Calculated properties

We ran PBEsol at r²SCAN's lattice on the Si–Zn complex (SiGa–ZnGa) in gallium monoarsenide (q = 0, point group Cs) and found that its average distance between the defect Si and its 4 neighbouring As atoms in a supercell of 64 lattice sites sampled at a single k-point is 2.401 Å.